Computed values

monoclinic hafnium oxide in P2<sub>1</sub>/c, Ba-N pair (Ba<sub>Hf</sub>–N<sub>O</sub>) | HSE06 hybrid DFT | net spin moment (charge +2): 1 μB | net spin moment (charge -1): 0 μB | net spin moment (charge -3): 0 μB
GaN (gallium nitride), Mg-S pair (Mg<sub>Ga</sub>–S<sub>N</sub>) | HSE06 hybrid DFT | net spin moment (charge 0): 0 μB
4H-silicon carbide, C-O pair (C<sub>Si</sub>–O<sub>i</sub>) | HSE06 hybrid DFT (remark: C_Si–O_i(+3) can rearrange into a lower defect; the host may rearrange around C_Si–O_i(+3); C_Si–O_i can rearrange into a lower defect) | net spin moment (charge +3): 1 μB
Si (silicon), Ga-F pair (Ga<sub>Si</sub>–F<sub>i</sub>) | HSE06 hybrid DFT | net spin moment (charge 0): 0 μB
quartz (silica) in P3<sub>2</sub>21, Zr-vacancy pair (Zr<sub>Si</sub>–V<sub>O</sub>) | HSE06 hybrid DFT | net spin moment (charge 0): 0 μB | net spin moment (charge -1): 1 μB